## V_O + H near the interface of a-HfO₂ on a-SiO₂, 2.7 angstroms inside the HfO₂ (amorphous) from interface 1
HSE06 results
remark: one site in one model; a metastable level; the passivant doesn't stay bonded at the defect; this method missed its lab check
trap energy E_T − E_V for the +2/+1 transition, with respect to the a-HfO₂ valence band: 1.55 eV

## V_O + H near the interface of a-HfO₂ on a-Al₂O₃, 0.1 angstroms inside the Al₂O₃ (amorphous) from interface 1
r²SCAN results
remark: one site in one model; one charge is only metastable; the glass itself may hold the carrier; the passivant doesn't stay bonded at the defect; the defect moves or rebonds away from this site; its depth differs with its charge; the same calculation in HSE06 missed its lab check
trap energy E_T − E_V for the +4/+3 transition, with respect to the a-HfO₂ valence band: -0.57 eV